Cs2HBr (space group R-3m) / G0W0 with the Bethe-Salpeter equation (from r2SCAN) (remark: estimated for the indirect exciton, with the direct one at 4.63 eV) / calculated optical gap by G0W0 and the Bethe-Salpeter equation 4.47 eV
NaVMoO$_6$ (space group Cm) / G0W0 with the Bethe-Salpeter equation (from r2SCAN) / calculated optical gap by G0W0 and the Bethe-Salpeter equation 3.29 eV / energy of the lowest direct exciton by G0W0 and the Bethe-Salpeter equation 3.32 eV / calculated binding energy of the exciton that the optical gap counts 1.49 eV
RbYO$_2$ (space group R-3m) / G0W0 with the Bethe-Salpeter equation (from r2SCAN) (remark: estimated for the indirect exciton, with the direct one at 5.60 eV) / calculated optical gap by G0W0 and the Bethe-Salpeter equation 5.42 eV
KLi$_2$P (space group Fm-3m) / G0W0 with the Wannier-Mott model (from r2SCAN) (remark: with the Wannier-Mott model standing in for that equation, estimated for the indirect exciton, with the direct one at 3.51 eV) / calculated optical gap by G0W0 and the Bethe-Salpeter equation 3.39 eV